Calculated properties

- 15R-ZnS in R3m, no. 160, (11-20) facet, t_film = 5.8 Å: PET-OMAD-S (machine-learned potential) surface energy γ 0.52 J/m²
- marcasite-type FeP2, (0 1 0) facet, t_film = 11.3 Å: r²SCAN (remark: doubtful) surface energy γ 1.82 J/m²
- ordered RuGe0.5Si0.5 in P2_1, no. 4, (1 0 0) facet, t_film = 14.4 Å: MACE-MPA-0 (machine-learned potential) surface energy γ 1.74 J/m²
- Ti2NO in R-3m, no. 166, (11-20) facet, t_film = 9.0 Å: PBEsol surface energy γ 2.57 J/m²
- chalcopyrite AgAlSe2, (1 1 0) facet, t_film = 4.2 Å: PET-OMAD-S (machine-learned potential) surface energy γ 0.34 J/m²
- palladium nickel germanide (PdNiGe) in Pmn2_1, no. 31, (1 0 0) facet, t_film = 7.8 Å: PBE (remark: doubtful: it includes the strain energy of another functional's geometry) surface energy γ 1.10 J/m²
- manganese antimonide (Mn2Sb) in P4/nmm, no. 129, (1 0 0) facet, t_film = 9.7 Å: r²SCAN (remark: not the ground state; doubtful: it includes the strain energy of another functional's geometry) surface energy γ 1.35 J/m²
- zinc-blende CdS in F-43m, (110) surface, 8.4 Å film: vdW-DF-cx (remark: doubtful: it includes the strain energy of another functional's geometry) surface energy γ 0.50 J/m²